DFT results

| crystal | space group | case | theory | remark | surface energy [J/m2] |
|---|---|---|---|---|---|
| MoZrN2 | Pnma, no. 62 | (010) surface, 4.5 Å thick film | LDA | doubtful: it includes the strain energy of another functional's geometry | 2.79 |
| BiSr2F2 | I4/mmm, no. 139 | (101) surface, 7.8 Å thick film | r²SCAN+SOC | - | 0.67 |
| Zr6Ga2Al | P-62m | (10-10) surface, 19.5 Å film | r²SCAN+SOC | doubtful: it includes the strain energy of another functional's geometry | 1.90 |
| NaHS | R3m, no. 160 | (11-20) surface, 6.6 Å thick film | HSE06 | - | 0.24 |
| Ca2AsH | P4/nmm | (100) surface, 6.5 Å film | HSE06 | - | 0.67 |
| Al2AgPtTi2 | P-6m2, no. 187 | (11-20) surface, 4.4 Å thick film | optB88-vdW | doubtful: it includes the strain energy of another functional's geometry | 1.58 |
| Ag2SiSe3 | Cmc21 | (100) surface, 6.0 Å film | HSE06 | - | 0.11 |
| SnAg2Ba2 | C2/c, no. 15 | (010) surface, 9.4 Å thick film | r2SCAN | - | 0.70 |
| NbZr2Si2 | P4/mbm, no. 127 | (100) surface, 10.3 Å thick film | r2SCAN | - | 2.62 |
| In2Te3 | R-3c, no. 167 | (0001) surface, 13.3 Å thick film | LDA | doubtful: it includes the strain energy of another functional's geometry | 0.16 |
| HfV6Ge6 | P6/mmm | (10-11) surface, 11.7 Å film | PBEsol | - | 2.11 |
| Ti2Ir3Sn2 | R3m | (11-20) surface, 8.8 Å film | PBEsol | - | 1.52 |
| Pd3Co2 | R-3m, no. 166 | (10-11) surface, 4.6 Å thick film | MEAM (force field) | - | 1.93 |
| NpTe | Fm-3m, no. 225 | (110) surface, 10.8 Å thick film | r²SCAN+SOC | doubtful: it includes the strain energy of another functional's geometry | 0.45 |
| AlRu2Sc3 | P4/mmm, no. 123 | (101) surface, 9.2 Å thick film | HISS | doubtful: it includes the strain energy of another functional's geometry | 2.20 |
| In3Mg4 | Immm, no. 71 | (001) surface, 11.1 Å thick film | PBEsol | - | 0.79 |